First-principles data

rev-vdW-DF2 gives CF$_3$CHO on Ir(100) a shortest interfacial O–Ir bond, adsorbate O to surface Ir of 2.13 Å, a shortest interfacial C–Ir bond, adsorbate C to surface Ir of 2.11 Å, a shortest interfacial H–Ir bond, adsorbate H to surface Ir of 1.81 Å, a r(O–C) within the adsorbate of 1.42 Å, a r(C–H) within the adsorbate of 1.23 Å and a C-C bond length of the adsorbed species of 1.55 Å.